First-principles data

When Au4VSc in P4/mmm is calculated with r²SCAN, the occupation n_3d per Sc atom is 1.9, the centroid of the occupied Sc 3d PDOS (E_F = 0) is -2.83 eV, the occupation n_3d per V atom is 3.9, the centroid of the occupied V 3d PDOS (E_F = 0) is -1.44 eV, the occupation n_5d per Au atom is 9.6 and the centroid of the occupied Au 5d PDOS (E_F = 0) is -4.96 eV.

When Sn2AsSe4 in Cc is calculated with r2SCAN+rVV10, the occupation n_5s per Sn atom is 1.7, the centroid of the occupied Sn 5s PDOS (E_F = 0) is -6.34 eV, the occupation n_5p per Sn atom is 1.8, the occupation n_4s per As atom is 1.9, the centroid of the occupied As 4s PDOS (E_F = 0) is -10.87 eV and the occupation n_4p per As atom is 2.8.

We ran r²SCAN on Sn3PdRh2Y3 in P-62m and found that its occupation n_4d per Y atom is 2.1, its centroid of the occupied Y 4d PDOS (E_F = 0) is -2.37 eV, its occupation n_4d per Rh atom is 8.5, its centroid of the occupied Rh 4d PDOS (E_F = 0) is -2.21 eV, its occupation n_4d per Pd atom is 9.3 and its centroid of the occupied Pd 4d PDOS (E_F = 0) is -3.76 eV.

We ran r²SCAN on NiCoMnSi in F-43m and found that its occupation n_3d per Mn atom is 5.7, its centroid of the occupied Mn 3d PDOS (E_F = 0) is -3.20 eV, its occupation n_3d per Co atom is 7.9, its centroid of the occupied Co 3d PDOS (E_F = 0) is -2.97 eV, its occupation n_3d per Ni atom is 8.8 and its centroid of the occupied Ni 3d PDOS (E_F = 0) is -3.34 eV.

When Li2Cs3I5 in Imm2 is calculated with r2SCAN+rVV10, the occupation n_5p per Cs atom is 6.0, the VBM-referenced center of mass of the occupied Cs 5p partial DOS is -7.53 eV, the occupation n_5p per I atom is 5.7 and the VBM-referenced center of mass of the occupied I 5p partial DOS is -1.06 eV.

We ran r²SCAN on NpLi3S4 in P2/c and found that its occupation n_6d per Np atom is 2.7, its occupation n_5f per Np atom is 3.9, its VBM-referenced center of mass of the occupied Np 5f partial DOS is -1.25 eV, its occupation n_3p per S atom is 4.7 and its VBM-referenced center of mass of the occupied S 3p partial DOS is -2.16 eV.

When Zr3CS3 in P21/m is calculated with r²SCAN, the occupation n_4d per Zr atom is 2.8, the occupation n_2p per C atom is 3.3, the centroid of the occupied C 2p PDOS (E_F = 0) is -3.49 eV, the occupation n_3p per S atom is 4.6 and the centroid of the occupied S 3p PDOS (E_F = 0) is -3.88 eV.

When IrLaSr2O6 in C2/m is calculated with r²SCAN, the occupation n_5d per La atom is 1.3, the VBM-referenced center of mass of the occupied La 5d partial DOS is -3.92 eV, the occupation n_4f per La atom is 0.3, the VBM-referenced center of mass of the occupied La 4f partial DOS is -2.88 eV, the occupation n_5d per Ir atom is 6.3 and the VBM-referenced center of mass of the occupied Ir 5d partial DOS is -4.63 eV.

We ran r²SCAN on Rh4La8Ca in C2/m and found that its occupation n_5d per La atom is 2.1, its centroid of the occupied La 5d PDOS (E_F = 0) is -1.84 eV, its occupation n_4f per La atom is 0.2, its centroid of the occupied La 4f PDOS (E_F = 0) is -2.26 eV, its occupation n_4d per Rh atom is 8.3 and its centroid of the occupied Rh 4d PDOS (E_F = 0) is -2.92 eV.

When CuNaCsAs in P21/m is calculated with r2SCAN+rVV10, the occupation n_4p per As atom is 4.6 and the VBM-referenced center of mass of the occupied As 4p partial DOS is -1.83 eV.

We ran r²SCAN on LaKSiO4 in Pnma and found that its occupation n_3p per Si atom is 0.9, its VBM-referenced center of mass of the occupied Si 3p partial DOS is -3.51 eV, its occupation n_2p per O atom is 5.0 and its VBM-referenced center of mass of the occupied O 2p partial DOS is -1.92 eV.

When C14H14N2O4Zn in P-1 is calculated with r2SCAN+rVV10, the occupation n_2p per C atom is 2.7, the VBM-referenced center of mass of the occupied C 2p partial DOS is -4.98 eV, the occupation n_2p per O atom is 4.8 and the VBM-referenced center of mass of the occupied O 2p partial DOS is -2.88 eV.

When AgPd5Si in P4/mmm is calculated with r²SCAN, the occupation n_4d per Pd atom is 9.4, the centroid of the occupied Pd 4d PDOS (E_F = 0) is -2.66 eV, the occupation n_4d per Ag atom is 9.8, the centroid of the occupied Ag 4d PDOS (E_F = 0) is -4.31 eV, the occupation n_3p per Si atom is 2.5 and the centroid of the occupied Si 3p PDOS (E_F = 0) is -4.52 eV.

We ran r2SCAN+U on TlMnInF6 in P-31c and found that its occupation n_5s per In atom is 0.4, its VBM-referenced center of mass of the occupied In 5s partial DOS is -6.51 eV, its occupation n_5p per In atom is 0.5, its VBM-referenced center of mass of the occupied In 5p partial DOS is -4.93 eV, its occupation n_2p per F atom is 5.6 and its VBM-referenced center of mass of the occupied F 2p partial DOS is -4.05 eV.

We ran r²SCAN on Nb3AsP6O24 in R3 and found that its occupation n_3p per P atom is 1.0, its VBM-referenced center of mass of the occupied P 3p partial DOS is -6.22 eV, its occupation n_2p per O atom is 5.0 and its VBM-referenced center of mass of the occupied O 2p partial DOS is -4.01 eV.

When C17H19NO2 in Cc is calculated with r2SCAN+rVV10, the occupation n_2p per N atom is 3.5 and the VBM-referenced center of mass of the occupied N 2p partial DOS is -4.35 eV.